r²SCAN run on SnAg3Y2Se6 (C2/m, no. 12) finished: nearest neighbours (Ag–Se) = 2.82 Å, nearest neighbours (Y–Se) = 2.86 Å, nearest neighbours (Sn–Se) = 2.87 Å
r²SCAN shifted to the HSE06 gap run on M'-type terbium orthotantalate finished: refractive index at long wavelengths = 2.04, electronic permittivity = 4.16, refractive index at 589 nm = 2.07, birefringence at long wavelengths = 0.114, birefringence at 589 nm = 0.124, Abbe number = 44
r²SCAN run on Pd9Hf2Te (P4/mmm, no. 123) (remark: metallic, and in good metals electrons carry most of the heat) finished: bulk over shear modulus = 3.12, longitudinal sound speed = 4.31 km/s, transverse sound speed = 2.04 km/s, mean sound speed = 2.30 km/s, Debye temperature = 270 K, minimum lattice thermal conductivity = 0.73 W/(m K)
r²SCAN run on Pd9AlSn2 (P4/mmm) finished: electrons per atom (filled shells, Pd 4d) = 9.3, band centre from the Fermi level (filled shells, Pd 4d) = -2.70 eV, electrons per atom (filled shells, Al 3p) = 1.9, band centre from the Fermi level (filled shells, Al 3p) = -3.84 eV, electrons per atom (filled shells, Sn 5s) = 1.4, band centre from the Fermi level (filled shells, Sn 5s) = -7.48 eV